Computed values

At the DFT (LDA) level, tungsten(IV) selenide (WSe2) (P-6m2) shows a CBM effective mass of 0.53 mₑ. According to r2SCAN+D3(BJ), C3H3BrN2S3 (P21/m) (-1.5% biaxial strain in the (001) plane) (remark: doubtful) has a CBM effective mass of 3.56 mₑ. According to DFT-r2SCAN, BaAl2Ti2O8 (P-3) (remark: doubtful) has a CBM effective mass of 5.82 mₑ. At the r2SCAN+D3(BJ) level, Bi2Sb2STe5 (R3m) ([11-20] axis strained uniaxially by +1%) shows a CBM effective mass of 0.23 mₑ. At the HISS level, C4H8N2S2 (C2/c) (under 2 GPa) shows a CBM effective mass of 1.15 mₑ. At the rev-vdW-DF2 level, Sr2Pb4O4BrCl3 (P1) shows a CBM effective mass of 0.55 mₑ. According to mTASK, Pb4SnSe2Te3 (I4mm) has a CBM effective mass of 0.56 mₑ. According to DFT-r2SCAN, Pb3MoO6 (C2/m) (-3% biaxial strain in the (001) plane) has a CBM effective mass of 0.72 mₑ.